First-principles data

Formula	Symmetry	Functional	Remark	Result
HgLiRbTe	F$\bar{4}$3m, no. 216	WC	doubtful: the cell is unstable against strain in DFT	C11 34.78 GPa; C12 13.44 GPa; C44 -25.21 GPa
YZnSbS	R-3m	rVV10	-	C11 87.44 GPa; C12 50.58 GPa; C13 35.29 GPa; C33 94.93 GPa; C44 2.40 GPa
copper aluminum dioxide	I$\bar{4}$2d, no. 122	MACE-MPA-0 (machine-learned potential)	-	C11 135.8 GPa; C12 147.5 GPa; C13 115.8 GPa; C33 177.8 GPa; C44 50.85 GPa
AlCa$_{2}$N$_{4}$	I4/mmm, no. 139	SevenNet-0 (machine-learned potential)	-	C11 134.4 GPa; C12 52.25 GPa; C13 83.13 GPa; C33 189.2 GPa; C44 -125.0 GPa
Al$_{2}$CuW	I4/mmm, no. 139	MACE-MPA-0 (machine-learned potential)	-	C11 192.8 GPa; C12 198.4 GPa; C13 111.2 GPa; C33 300.8 GPa; C44 68.24 GPa
InMgPtZn	F$\bar{4}$3m, no. 216	PET-OMAD-S (machine-learned potential)	doubtful: the cell is unstable against strain in DFT	C11 89.62 GPa; C12 103.7 GPa; C44 52.08 GPa
Bi$_{2}$Cs$_{2}$PbSr	P$\bar{4}$m2, no. 115	SevenNet-l3i5 (machine-learned potential)	doubtful: it relaxed to a cell whose proportions differ from the given one's by over 8%	C11 15.40 GPa; C12 7.71 GPa; C13 8.28 GPa; C33 21.12 GPa; C44 0.19 GPa
Cu$_{2}$LaSe$_{4}$Y	P$\bar{3}$m1, no. 164	SevenNet-0 (machine-learned potential)	-	C11 50.68 GPa; C12 24.90 GPa; C13 36.33 GPa; C33 133.3 GPa; C44 -8.33 GPa
As$_{2}$CaGe	I$\bar{4}$2d, no. 122	PBEsol	doubtful: the cell is unstable against strain in DFT	C11 110.8 GPa; C12 47.30 GPa; C13 32.60 GPa; C33 34.10 GPa; C44 9.57 GPa
AlCuPt$_{2}$	P4mm, no. 99	PBEsol	doubtful: the cell is unstable against strain in DFT	C11 144.0 GPa; C12 228.0 GPa; C13 196.4 GPa; C33 289.3 GPa; C44 81.44 GPa
CsCl-type LaIn	Pm-3m	PET-OMAD-S (machine-learned potential)	-	C11 37.70 GPa; C12 56.82 GPa; C44 28.60 GPa; maximum zone-centre vibrational frequency of the computational cell 101.1 cm^-1
GaIn$_{4}$N$_{4}$Sb	R3m, no. 160	SevenNet-l3i5 (machine-learned potential)	-	C11 132.5 GPa; C12 67.78 GPa; C13 24.26 GPa; C33 83.97 GPa; C44 -4.40 GPa